First-principles data

- Ni2Pt3Mn in P2/m: PBEsol formation energy -0.17 eV per atom
- CuY2KS4 in Cmcm: PET-MAD-S 1.6 (machine-learned potential) formation energy -1.97 eV per atom
- SnReS3Se in P3m1: r2SCAN+D3(BJ) formation energy -0.24 eV per atom
- LiAgCO3 in P1, P1 order with 67% unlike pairs: PBE+D3 (remark: doubtful: it includes the strain energy of another functional's geometry) formation energy -1.32 eV per atom
- PbZn4Se5 in I4/mmm: vdW-DF2 formation energy -0.49 eV per atom
- Zr3SrBa2O9 in P4/mmm: PBE formation energy -3.27 eV per atom
- TiO2 in P42/nmc: vdW-DF-cx formation energy -3.24 eV per atom; vs measured: TiO2 (phase not stated): formation enthalpy = -944.7 kJ/mol (298 K)
- Hf2Zr3CN4 in R-3m: LDA (remark: doubtful: it includes the strain energy of another functional's geometry) formation energy -2.18 eV per atom
- Al4Br7 in R-3m: r²SCAN formation energy -0.87 eV per atom
- Al2YLaO6 in P-3m1: SCAN (remark: doubtful: it includes the strain energy of another functional's geometry) formation energy -3.52 eV per atom
- WTeCrMoO12 in P4: PBEsol formation energy -1.57 eV per atom
- GaSc4N5 in R-3m: WC (remark: doubtful: it includes the strain energy of another functional's geometry) formation energy -1.70 eV per atom
- MoTeSe in P3m1: LDA (remark: doubtful: it includes the strain energy of another functional's geometry) formation energy -0.27 eV per atom
- NbMg14Ca in P-6m2: PBEsol formation energy 0.10 eV per atom
- CdYTlN2 in Pmm2: TPSS (remark: doubtful: it includes the strain energy of another functional's geometry) formation energy -0.06 eV per atom
- Al3NiCuIr in P4mm: PET-OMat-S (machine-learned potential) formation energy -0.61 eV per atom